Simulation summary

| formula | space group | case | functional | remark | result |
|---|---|---|---|---|---|
| low-density amorphous structure of InGaZnO4 at 5.24 grams per cubic centimetre | - | O atom (bonded to 2 In and 1 Ga; 2.76 Å from the defect) at an O vacancy (charge 0; the missing O was bonded to 1 In, 1 Ga and 1 Zn; nearest metals Zn at 1.7 Å, In at 1.7 Å, Ga at 2.8 Å, In at 3.1 Å and Ga at 3.3 Å) | LAK on r2SCAN geometries | such values missed their lab check; a learned potential made the glass | C_Q(¹⁷O) 4.15 MHz |
| a-Al2O3 with an OH site density of 7.2 sites/nm² | - | inhibitor layer of butylamine (bound by BuNH2 + OH* → C4H10N* + H2O), surface cell area 1.11 nm² | optB88-vdW//r2SCAN+rVV10 | r2SCAN+rVV10 missed its lab check on layers' densities and losses; one patch of a glass that a learned potential made; some protons have moved; the full layer is unfavourable at 200 °C and 100 Pa; the slab has a lower form | reaction energy per added molecule from 2.7 to 3.6 per nm² 0.13 eV; reaction energy per added molecule from 3.6 to 4.5 per nm² 0.43 eV |
| Cl substituting for Ni at the Σ7 (321)[-111] symmetric tilt grain boundary in CsCl-type NiAl | - | 1.09 solute atoms per nm² | PBEsol + Landauer transport | the same calculation in r2SCAN missed its lab check on pure metals' clean boundaries; may not be converged | added area-specific resistance vs. the undoped boundary 0.031 fΩ m²; areal resistance 0.740 fΩ m²; average probability of electron reflection 43.7 %; area-normalized Landauer conductance 0.5904 ×10¹⁵ S/m² |
| HfO2 | Pca21 | Cu migration by the interstitial mechanism, path: the lowest for long-range travel along one line, charge +1 | GGA-PBEsol | not checked against measurements | E_mig 1.10 eV; migration volume (positive if pressure raises the barrier) 2.4 Å³; slope of migration energy vs. tensile biaxial strain in the (001) plane -71 meV/%; slope of the hopping barrier versus tensile strain for uniaxial loading along [100] -58 meV/% |
| the gas-phase dissociation BCl2I → BClI + Cl | - | - | ωB97M-V//ωB97X-D3(BJ) | not checked against measurements | bond dissociation energy at 0 K 5.10 eV |
| polar orthorhombic (Pca21) ZrO2 with Ce on 12.5% of the cation sites | - | (001) film at 0% biaxial strain, one quasi-random Zr28Ce4O64 cell | r2SCAN+rVV10 | - | theoretical density 6.159 g/cm^3; effective polar phonon frequency 287 cm^-1 |
| L10 CuAu | P4/mmm | r2SCAN structure | GGA-PBEsol | the lattice has imaginary phonons at 295 K in one or more functionals | average Fermi velocity 11.5 ×10⁵ m/s |
| Cl-covered Ge(111) with one adatom bound to each topmost Ge | - | etch step (*Ge)3GeCl + HF(g) → (*Ge)3GeF + HCl(g) (HF replacing Cl), cell area 1.25 nm² | r2SCAN+rVV10 | not checked against measurements | binding energy of the reactant to the surface (negative if bound) -0.17 eV; net energy change from isolated reactants to isolated products 0.35 eV; reaction energy from separated reactants to adsorbed products 0.12 eV; E_des of the gaseous product 0.23 eV |
| a-InGaZnO (In:Ga:Zn = 4:1:1) | - | O atom (of those within 4 Å) whose 1s level changes most at an O vacancy (charge +2) | r2SCAN ΔSCF | not checked against measurements; a learned potential made the glass; some sites include a lasting rearrangement of the glass | 1-standard-deviation spread of the O 1s XPS chemical shift over 16 sites 0.33 eV |
| Mo | Im-3m | Mg on Mo's site at the 1/2⟨111⟩ 71° mixed dislocation, Burgers vector 1/2⟨111⟩, line along ⟨111⟩, glide plane (110), one defect per 8.1 Å of line | GGA-PBEsol | - | shortest interatomic distance to Mg at the core 2.75 angstrom; q_Löwdin(Mg) at the dislocation core 1.13 e; distance of the lowest-energy site from the dislocation core centre 2.3 angstrom; excess Voronoi volume of its most stable site in the clean dislocation core 12.4 % |
| Ga in place of one Si atom 0.4 Å below the Si-terminated NbSi2(10-12) surface | - | - | RPBE on rescaled rev-vdW-DF2 geometries | the same calculation in rev-vdW-DF2 missed its lab check on pure metals | formation energy of substitutional Ga at the Si site relative to GaH3(g) − 3/2 H2(g) and Si(s) -1.03 eV; solute segregation energy (zero at the corresponding site 4.1 Å deep, negative where this site is more stable) -0.47 eV |
| bare TiN(100) | - | Cl atom (bonded to Ti of the surface) of the adsorbed product of the step SiMe3Cl → SiMe3* + Cl*, coverage 0.86 per nm² | r2SCAN on r2SCAN+rVV10 geometries | the product may have lower forms | Bader charge on Cl in the ground state -0.73 e; final-state partial charge on Cl from Bader analysis, including the charge of the core hole -0.03 e; Bader electrons gained by the adsorbate upon core-hole creation (overestimates the charge transfer) 0.35 |
| F⁺ fragment ion production via e⁻ + CF3COF → CF2CFO + F⁺ + 2e⁻ in the gas phase | - | parent molecule: trifluoroacetyl fluoride | CCSD(T)//ωB97X-D3(BJ) | - | thermodynamic threshold (T = 0 K) 22.36 eV |
| Si(001)-(2×1)-Cl surface with the in-plane lattice strained −1.5% from its unstrained value | - | reaction GeH4(g) + Cl* → H* + GeH3Cl(g) (exchange with a surface group; the two bonds swap partners) at a surface Si atom, 2.29 nm² supercell | RPBE//r2SCAN+rVV10 | not checked against measurements | Ea (relative to the adsorbed state) 2.18 eV; TS energy vs. separated reactants 2.25 eV; Ea,rev (from adsorbed products) 1.12 eV |
| α-cristobalite SiO2(101) with 4.9 single silanols per nm² | - | reaction O-H* + BCl3 → O-BCl2* + HCl (first ligand exchange), 1.63 nm² cell | ωB97M-V//r2SCAN+rVV10 | not checked against measurements; other bonds change too | E(separated products) − E(separated reactants) -0.68 eV; reaction energy from separated reactants to adsorbed products, before desorption -1.06 eV; energy required to desorb the gaseous product 0.38 eV |
| wurtzite AlN with Zn on 12.5% of the cation sites and Si on 12.5% of the cation sites | - | stress-free, one quasi-random Al36Zn6Si6N48 cell | GGA-PBEsol | the same calculation in r2SCAN+rVV10 missed its lab check | kt^2 5.3 % |